Simulation summary

[PBEsol] Cu2HgTiS4 (I-42m), uniaxial strain ∥ [100]: +2.25%, transverse dimensions constant (remark: doubtful: the gap is so narrow that the bands may be inverted): orientationally averaged effective hole mass (harmonic average) = 0.930 mₑ
[HSE12] Ag2TiBr6 (R-3): theoretical minimum direct band gap = 2.507 eV
[r2SCAN] Zn3CdGa2N2O4 (P1), uniaxial [100] strain of -1.5%: longest N–X distance (X = first-shell neighbor) = 2.173 angstrom, average strain perpendicular to the loading direction = 0.455 %
[PBEsol] Ta3RhFe2Al3 (P-62m), with the lattice vectors of Hf3RhFe2Al3: magnetization M = 0.11 μB per atom
[AM05] MgZrNi2 (P42/mmc) (remark: doubtful: it includes the strain energy of another functional's geometry): ΔE relative to the Fm-3m configuration = 68.00 meV per atom
[PBEsol+DMFT] Zr2TiVS8 (P-3m1): largest long-lived d-shell local moment in the paramagnetic state = 0.924 Bohr magnetons, largest instantaneous d-electron local moment = 1.897 Bohr magnetons, quasiparticle mass enhancement factor m*/m_b = 1.839
[GFN1-xTB (tight binding)] B2PAs (R3m), -2.4% equibiaxial strain in (10-10): orientationally averaged effective hole mass (harmonic average) = 0.224 mₑ, E_strain = 18.28 meV per atom, average in-plane normal stress (+ tensile, − compressive) = -10.14 GPa
[PBEsol] MnNiCd6 (I4/mmm), pressurized to 12 GPa: a = 5.707 angstrom, c lattice constant = 7.875 angstrom, mass density = 10.21 g/cm3, mean distance to the closest neighbouring atom = 2.819 angstrom, mean bond length between the Cd site and its 12 nearest neighbours = 2.830 angstrom
[PBEsol] SrMoF6 (Fm-3m): mean atomic volume = 20.5 Å³ per atom
[N12] Ag5Au3 (P2/m): DOS within ~0.2 eV of E_F = 0.256 states/eV per atom
[r2SCAN] Ca2SrCuO4 (Cmmm): formation enthalpy = -2.21 eV/atom
[LDA] Ti4SnSb (P-6m2): DOS within ~0.2 eV of E_F = 1.161 states/eV per atom